Computed values

[rev-vdW-DF2//r2SCAN+rVV10] trisilylamine adsorbed on aminated monoclinic HfO2(001), with 3.8 bridging NH2 and 3.8 bridging OH per nm², 0.95 intact molecules per nm² (remark: not checked against measurements; the surface is metastable, as it has a lower form): electronic adsorption energy ΔE_ads, exothermic negative = -0.44 eV
[a mean-field microkinetic model on RPBE//rev-vdW-DF2 (worse than guessing on published processes)] thermal ALD of CuAl2 on Al/Cu-terminated θ-CuAl2(101) from Cu(dmap)2, then Al(CH3)3, doses: 10 Pa for 2 s then 100 Pa for 10 s, with 5 s purges, dmap: 1-dimethylamino-2-propoxide (remark: this model missed its lab check; the precursor already loosens a ligand as it lands; the model has no sink for the precursor's carbon, so any that stays limits growth; saturation is unsure, as dense layers rebuild the surface; self-limited growth, off the film's composition, with solid C favoured): net Al GPC at 100 °C = -0.0084 atoms/nm², net Cu GPC at 100 °C = 0.29 atoms/nm²
[r2SCAN+rVV10] layered hexagonal (held flat) GaN with Lu on 33.3% of the cation sites, clamped to the wurtzite phase's (0001) plane at -3% biaxial strain, one quasi-random Ga32Lu16N48 cell: volume per cation site = 26.79 Å^3, axial ratio = 1.791, (σxx + σyy)/2 with z along the plane normal, tensile positive = -9.1 GPa
[DLPNO-CCSD(T)/CBS//B3LYP-D4 plus ωB97M-V/SMD solvation] the aqueous cleavage of the W-O bond of WO2(OH)-OWO2OH (a cluster model of WO3) by HF, 3 further explicit waters, etchant at 1 mol/L, a path on which the metal first binds the new group (remark: this method missed its lab check; the change with temperature is unreliable; the metal has fewer neighbors than in many solids, so may react far more easily than its film; the metal may hold too few waters; ωB97M-V's barriers on metals are below measured ones; forms with a further bridge, which can be much lower, were left out): decadic logarithm of the Eyring–Polanyi rate per bond in s⁻¹ at 80 °C with etchant at 1 mol dm⁻³ = 3.3
[ωB97M-V//r2SCAN+rVV10] 6-fold site of α-AlF₃(011̄2), reaction Al(CH3)* + 2 F* → Al vacancy + AlF2(CH3)(g) at a top Al atom (originally bonded to 6 F), 1.92 nm² surface cell (remark: not checked against measurements): energy required for desorption of the etch product = 5.15 eV
[r2SCAN+rVV10] Si₀.₅Ge₀.₅(100) surface with OH on the dimer Si and H on the dimer Ge, in a zigzag pattern along each row, band of the O-H stretch of OH bonded to Si (3 modes per cell) at the reacting site before the step O-H* + SiMe3(NMe2) → O-SiMe3* + HNMe2, cell area 1.2 nm² (remark: one random arrangement of the alloy): lowest harmonic frequency in the band = 3798 cm⁻¹, ω_harm (highest mode of the band) = 3805 cm⁻¹
[HSE06 on r2SCAN geometries] amorphous-phase Ga₂O₃, Ga atom (bonded to 4 O at 1.84 to 1.96 Å), pristine, quenched model 5 (remark: such values missed their lab check; a learned potential made the glass): quadrupole interaction constant C_Q of the ⁷¹Ga nucleus = 16.9 MHz
[r2SCAN on r2SCAN+rVV10 geometries] 2H-MoS2 (P63/mmc) with O on 6.25% of the S sites (2.3×10²¹ cm⁻³), bulk layered crystal, periodic array of neutral dopants, at the undoped r2SCAN+rVV10 lattice, no spin-orbit coupling (remark: not checked against measurements): energy shift of the top of the valence band on doping, with the cores of the host atoms lined up = 0.079 eV, unfolded spectral weight of the valence band maximum = 92 %, O share of the VB edge = 5.4 %, CBM shift upon doping, with host-core alignment = 0.082 eV, CBM spectral weight = 94 %, fraction of the conduction band edge state on oxygen = 1.4 %
[LAK on r2SCAN geometries] amorphous In-Zn-O with In:Zn = 1:5, Zn atom (bonded to 4 O; 3.78 Å from the defect) at interstitial H (charge -1; as a hydroxyl; nearest metals Zn at 2.3 Å, Zn at 2.5 Å, Zn at 2.5 Å, Zn at 2.5 Å and In at 2.8 Å) (remark: such values missed their lab check; a learned potential made the glass; it may ionize in a larger cell; metals trap two of the electrons, and in HSE06 such forms are almost never as stable as charge +1; includes a lasting rearrangement of the glass): ⁶⁷Zn quadrupole coupling constant (C_Q) = 11.9 MHz
[HSE06 on r2SCAN geometries] amorphous-phase In₂O₃, O atom (bonded to 4 In; 3.08 Å from the defect) at an O vacancy holding one H (charge +1; as H on metal; the missing O was bonded to 4 In; nearest metals In at 1.9 Å, In at 2.2 Å, In at 2.2 Å, In at 2.7 Å and In at 3.4 Å) (remark: such values missed their lab check; a learned potential made the glass): ¹⁷O quadrupole coupling C_Q (eQV_zz/h) = 3.03 MHz
[RPBE] lone W adatom on stepped Mg(0001) at the B step (triangular microfacet) (remark: the adatom is metastable, as it's lower once it enters or rearranges the surface; functionals disagree on its spin): energy change for attachment to the step from the lower terrace, relative to the terrace site = -1.014 eV
[r2SCAN+rVV10] H-Si(100) surface (2×1, 1 H on each dimer atom), etch step (*Si)2(*SiH)CH + H2O2(g) → (*Si)(*SiH)CH(OH) + *Si(OH) (H2O2 breaking the C-Si back bond; C in place of the reacting Si atom), 1.18 nm² surface cell: Δμ per cell along the outward normal (final minus initial surface, any gaseous product removed) = 0.14 e Å
[optB88-vdW//rev-vdW-DF2] reaction HI* → H* + I* on Si-terminated MnP-type RhSi(011) (axes b < a < c) precovered with 8.8 I per nm², surface cell area 1.58 nm² (remark: the same calculation in rev-vdW-DF2 missed its lab check on clean surfaces' barriers; the layer rearranges into a higher form than its reference, and a lower one may exist; the barrier may be too high, as the path starts above the reactants' lowest state; the barrier may be too low, as DFT didn't follow the whole path): reverse Ea relative to isolated adsorbed products = 0.87 eV
[HSE06] wurtzite GaN [P6₃mc], (Ca_{Ga}–Mn_{Ga}) defect complex, charge -1, spin 2, about Cs symmetry, nucleus: Ga with 4 N at 1.94 to 1.95 Å, 3.14 Å from the atom with the most spin, mean of 2 alike (remark: the isotropic part lacks core polarization): principal value of A(⁶⁹Ga) closest to zero = 12.2 MHz, intermediate-magnitude principal value of the ⁶⁹Ga hyperfine tensor = 13.1 MHz, largest-magnitude principal value of the ⁶⁹Ga hyperfine tensor = 15.2 MHz
[r2SCAN] aluminum diffusion along the [1̄11]-tilt Σ13 (431) symmetric grain boundary in bcc Mo (remark: this method missed its lab check): E_seg relative to the most stable bulk Mo site (negative = bound) = -0.15 eV
[r2SCAN+rVV10//rev-vdW-DF2] EtCpH adsorbed on Ni/Si-terminated NiSi(111) precovered with 1.9 (EtCp) per nm², 1.54 nm² cell, EtCpH: 1-ethylcyclopentadiene (remark: the same calculation in rev-vdW-DF2 missed its lab check on clean surfaces; the clean surface's cell may differ in width): shift in adsorption energy vs. the clean surface (positive if weaker) = 0.26 eV